Q: What does MACE-MPA-0 (machine-learned potential) give for RuRh2Pt [No. 139]?
A: The elastic stiffness c44 is 190.2 GPa, the Voigt-Reuss-Hill Poisson ratio ν_VRH is 0.280, the longitudinal wave speed cL in a polycrystal is 5.876 km s⁻¹, the vt (polycrystal) is 3.248 km s⁻¹ and the Debye temperature ΘD from the average sound velocity is 443.2 K.

Q: What does r²SCAN give for Nb2Pb [I4/mmm]?
A: The lowest zone-center optical phonon frequency (negative if imaginary) is 136.2 cm^-1.

Q: What does GFN1-xTB (tight binding) give for r-BN [No. 160] ((0001) in-plane biaxial strain of +2%, no out-of-plane cell relaxation)?
A: The strain energy per atom is 23.43 meV/atom and the average in-plane normal stress (+ tensile, − compressive) is 19.32 GPa.

Q: What does PBEsol give for SrRh2Sb2 [No. 154]?
A: The mean atomic volume is 23.9 Å^3/atom.

Q: What does r²SCAN give for Pb3Ge5 [No. 25]?
A: The lowest zone-center optical phonon frequency (negative if imaginary) is 18.62 cm^-1.

Task: estimate the HSE06 result for SrCo2GeP [No. 107].
Answer: theoretical bandgap 0.00 eV

Task: estimate the LDA result for VBiO5 [No. 15] (+0.75% (001) biaxial strain).
Answer: mean atomic volume 15.4 Å^3/atom

Task: estimate the PET-OMAD-S (machine-learned potential) result for Pb3HgSTe3 [Amm2].
Answer: mean atomic volume 31.8 Å^3/atom